Simulation summary

4H-SiC (P63mc), B on C's site, 4H polytype, charge 0, spin 1/2, on the quasi-cubic site of C, about C1 symmetry | HSE06 hybrid DFT | integrated spin density summed over all B sites 0.33 electrons | integrated spin density summed over all C sites 0.47 electrons | integrated spin density summed over all Si sites 0.20 electrons
Si-I, Cr interstitial defect adjacent to a substitutional B impurity, q = 0, S = 5/2, approximately C_3v symmetry | PBEsol on HSE06 geometries | integrated spin density summed over all B sites 0.10 electrons | integrated spin density summed over all Cr sites 3.10 electrons | integrated spin density summed over all Si sites 1.79 electrons
alpha-quartz SiO2 (P3221), B on Si's site next to a vacancy of O, charge 0, spin 1/2, about C1 symmetry | PBEsol on HSE06 geometries | integrated spin density summed over all B sites 0.02 electrons | integrated spin density summed over all O sites 0.28 electrons | integrated spin density summed over all Si sites 0.70 electrons
h-BN (P6_3/mmc, no. 194), C-for-B substitution, q = 0, S = 1/2, nearly C_3v, lattice parameters fixed at experimental values | HSE06 hybrid DFT | integrated spin density summed over all B sites 0.28 electrons | integrated spin density summed over all C sites 0.56 electrons | integrated spin density summed over all N sites 0.16 electrons